Calculated properties

[RPBE//r2SCAN+rVV10] hydroxylated α-Al2O3(0001) surface with 15.3 nm⁻² of bridging OH, reaction O-H* + BF3 → O-BF2* + HF (first ligand exchange), lateral cell size 1.37 nm² (remark: r2SCAN+rVV10 missed its lab check on barriers; a higher saddle may lie on the way): forward barrier from the adsorbed state = 1.18 eV, energy of the activated complex with the isolated reactants taken as zero = 0.59 eV, activation energy of the back reaction from an intermediate = 0.78 eV, maximum rise in energy from any state to a later one on the full reaction and desorption profile = 1.18 eV
[HSE06-D3(BJ)//r2SCAN+rVV10 with a ωB97M-V cluster correction] otherwise H-terminated Ge(001)-(2×1), reaction Si(SiH3)4(g) → Si(SiH3)3* + SiH3* (dissociative adsorption) at the two atoms of one dimer (bare Ge and bare Ge), lateral cell area of 2.56 nm² (remark: r2SCAN+rVV10 missed its lab check on barriers; a lower path may exist): Ea (relative to the adsorbed state) = 1.11 eV, ΔE‡ measured from the infinitely separated reactants = 0.31 eV, reverse barrier = 2.91 eV, effective energy barrier (largest climb from any state to any later state on the path) = 1.11 eV
[HSE06-D3(BJ)//r2SCAN+rVV10 with a ωB97M-V cluster correction] (101) face of α-cristobalite (SiO2) bearing 4.9 single silanols (≡Si–OH) per square nanometre, reaction Y-O-H* + SiH(NMe2)3 → Y-O-SiH(NMe2)2* + HNMe2 (next cycle's ligand exchange; following O-H* + YCp3 → O-Y(C5H5)2* + CpH and then O-Y(C5H5)2* + H2O → O-Y(C5H5)(OH)* + CpH and then O-Y(C5H5)(OH)* + H2O → O-Y(OH)2* + CpH; the grafted Y is bonded to three O and one OH of the surface), lateral cell size 1.63 nm² (remark: r2SCAN+rVV10 missed its lab check on barriers; a barrierless path may exist; a higher saddle may lie on the way; a surface group had already gained or lost an atom, unlike in the equation; the reference surface relaxed to a lower form; the starting fragment isn't quite the equation's): forward barrier from the adsorbed state = 1.22 eV, energy of the activated complex with the isolated reactants taken as zero = 0.04 eV, activation barrier for the reverse reaction, starting from the adsorbed products = 1.24 eV, maximum rise in energy from any state to a later one on the full reaction and desorption profile = 1.22 eV
[RPBE//r2SCAN+rVV10] β-Si3N4(0001) with respective NH2 and NH surface densities of 6.0 and 6.0 nm⁻², reaction N-H* + Ta(NtBu)(NMe2)3 → N-Ta(NtBu)(NMe2)2* + HNMe2 (first ligand exchange), lateral cell size 1.50 nm² (remark: r2SCAN+rVV10 missed its lab check on barriers): forward barrier from the adsorbed state = 1.78 eV, energy of the activated complex with the isolated reactants taken as zero = 2.32 eV, activation barrier for the reverse reaction, starting from the adsorbed products = 0.54 eV, maximum rise in energy from any state to a later one on the full reaction and desorption profile = 2.32 eV
[r2SCAN+rVV10] W(110), with half a layer of O in threefold hollows (2×1), reaction NH3 → NH2* + H* (dissociative adsorption), 1.13 nm² cell (remark: this method missed its lab check on barriers): Ea (relative to the adsorbed state) = 1.09 eV, ΔE‡ measured from the infinitely separated reactants = -0.10 eV, reverse barrier = 1.61 eV
[ωB97M-V//r2SCAN+rVV10] otherwise clean GaP(001)-2×4 with mixed dimers, reaction AsH3(g) + CH3* → AsH2* + CH4(g) (exchange with a surface group; the molecule's H atom bonds to the surface group's C atom, and the rest of the molecule stays on the surface) at a surface Ga atom, a neighbouring P bears H, 2.36 nm² cell (remark: not checked against measurements; the barrier may be largely the molecule's release from another site): Ea (relative to the adsorbed state) = 2.01 eV, ΔE‡ measured from the infinitely separated reactants = 1.47 eV, Ea,rev (from adsorbed products) = 2.24 eV
[RPBE//r2SCAN+rVV10] Si0.5Ge0.5(100)-(2×1), with one H on each dimer atom, reaction Si-H* + Si2Cl6 → Si-Si(SiCl3)Cl2* + HCl (ligand exchange on a hydrogen-ended surface; SiCl3 = trichlorosilyl), 1.22 nm² cell (remark: not checked against measurements; one random arrangement of the alloy): Ea (relative to the adsorbed state) = 2.11 eV, ΔE‡ measured from the infinitely separated reactants = 2.69 eV, Ea,rev (from adsorbed products) = 1.00 eV, maximum uphill energy along the full pathway through desorption, from any state to any later one = 2.69 eV
[HSE06-D3(BJ)//r2SCAN+rVV10 with a ωB97M-V cluster correction] H-Si(111) surface, reaction SnCl2(g) + H* → SnHCl2* (insertion in a surface bond) at a surface Si atom, lateral cell size 1.15 nm² (remark: not checked against measurements): forward barrier from the adsorbed state = 1.57 eV, energy of the activated complex with the isolated reactants taken as zero = 1.03 eV, reverse barrier = 1.57 eV, overall Ea (max. rise from any state to a later state) = 1.57 eV
[r2SCAN+rVV10] bare rutile GeO2(110), etch step CF3I(g) → CF3 (on 1 O) + I (on 1 Ge) (CF3I breaking its C-I bond), 1.07 nm² cell (remark: not checked against measurements; sensitive to the slab's thickness): forward barrier from the adsorbed state = 1.70 eV, transition-state energy minus the sum of the isolated reactant energies = 0.93 eV, reverse barrier = 2.83 eV, overall reaction barrier, taken as the greatest climb from any state to one after it = 1.70 eV
[HSE06-D3(BJ)//r2SCAN+rVV10] 4H-SiC(11-20) with all other surface sites terminated by H, reaction CH3* + H* → CH2* + H2(g) (elimination from an adsorbed fragment; the group's H leaves with the other site's H) at two bonded surface atoms (Si-CH3 and C-H), lateral cell size 1.07 nm² (remark: not checked against measurements): energy barrier = 4.67 eV
[RPBE//r2SCAN+rVV10] bare GaAs(110), etch step *AsH + HF(g) → F (on 1 Ga) + *AsH-H (HF splitting its H-F bond; once the site has reacted with 1 HF), 1.35 nm² cell (remark: not checked against measurements): forward barrier from the adsorbed state = 1.14 eV, transition-state energy minus the sum of the isolated reactant energies = 0.71 eV, reverse barrier = 0.47 eV
[rev-vdW-DF2//r2SCAN+rVV10] (01-12) surface of α-AlF3 at its hexacoordinate site, ligand transfer F* + HBr → Br* + HF, which hands Br to a top Al atom (originally bonded to 6 F), A = 1.92 nm² per surface cell (remark: r2SCAN+rVV10 missed its lab check on barriers; a higher saddle may lie on the way; a lower path may exist): activation energy Ea, referenced to the adsorbed state = 1.18 eV, relative energy of the transition state, with the separated reactants as zero = 0.34 eV, reverse activation barrier relative to the adsorbed products = 1.32 eV, effective activation energy Ea,eff (largest uphill climb from any state to a later one, desorption included) = 1.36 eV
[HSE06-D3(BJ)//r2SCAN+rVV10] m-HfO2(-111), clean surface, ligand transfer O* + COCl2 → O-COCl* + Cl*, which hands Cl to a top Hf atom (originally bonded to 6 O), A = 1.31 nm² per surface cell (remark: not checked against measurements; a lower path may exist; the saddle may be that of another motion): activation energy Ea, referenced to the adsorbed state = 0.16 eV, relative energy of the transition state, with the separated reactants as zero = -0.72 eV, reverse barrier = 2.33 eV, overall activation barrier (maximum energy increase from any state to a subsequent one) = 0.16 eV
[r2SCAN on r2SCAN+rVV10 geometries] hydrogenated amorphous silicon, with 10% H (modelled as H12Si108), reaction Si-H + CH3OH → Si-OCH3 + H2 of one molecule with one Si-H bond, at one 1.5 Å bond picked as typical, with the attacked Si bonded to H at 1.50, Si at 2.33, Si at 2.35 and Si at 2.48 Å, and the leaving H to 1 Si (remark: barely checked against measurements; a learned potential made the glass; other bonds change too; probably about 0.2 eV too low, to judge by coupled cluster on molecules; the highest of 2 saddles): ETS − E(lowest state of the molecule beside the bond) = 2.38 eV
[rev-vdW-DF2//r2SCAN+rVV10] β-Ga2O3(010) covered by 5.8 terminal OH and 5.8 bridging OH groups per nm², etch step *Ga + *OH + HI(g) → *Ga-I + H2O(g) (HI turning OH into H2O), 1.37 nm² slab model (remark: not checked against measurements; a barrierless path may exist; a higher saddle may lie on the way; the saddle covers only a later part of the step): kinetic barrier from the starting point of the reaction pathway = 0.19 eV, transition-state energy minus the sum of the isolated reactant energies = -0.89 eV